ZnNi9O10 (P-1), at 300 K; r2SCAN+U; third-order anharmonic force in classically sampled thermal configurations as a percent of the harmonic force: 17; four-phonon scattering as a percentage of all scattering of heat-carrying phonons: 6